DFT results

Formula	Symmetry	System	Theory	Remark	Enthalpy of formation [eV atom⁻¹]
ordered ScGa$_{0.5}$Al$_{0.5}$S$_{3}$	R3	-	PBEsol	doubtful: it includes the strain energy of another functional's geometry	-1.3
ordered In$_{0.5}$Ga$_{1.5}$O$_{3}$	R3	-	PW91	-	-1.8
TiSn$_{2}$S$_{6}$	C2/m	two-dimensional crystal, 1-layer-thick film	LDA	doubtful: it includes the strain energy of another functional's geometry	-0.7
TaHfS2Se2	Pm	-	PBE+D3(BJ)	-	-1.2
Al2B4P5N	C222	-	PBEsol	-	-0.2
InAl3AsSb3	R3m	-	PET-OMat-S+D3(BJ) (machine-learned potential)	-	-0.1
SnBiSbTe$_{4}$	R3m	two-dimensional crystal, 1-layer-thick film	LDA	doubtful: it includes the strain energy of another functional's geometry	-0.2
Li$_{2}$H$_{4}$O$_{2}$BrCl	P2$_{1}$/m	-	PBE+D2	doubtful: it includes the strain energy of another functional's geometry	-1.4